Computed values

rhombohedral Ti3NbC2N2 in R3m, rhombohedral, (11-20) surface, 7.6 Å thick film | r2SCAN+rVV10 (remark: doubtful: it includes the strain energy of another functional's geometry) | γ_surf 3.48 J/m²
rhombohedral ZnAlAsSe in R3m, rhombohedral, (11-20) surface, 8.0 Å thick film | MACE-MPA-0 (machine-learned potential) | γ_surf 0.49 J/m²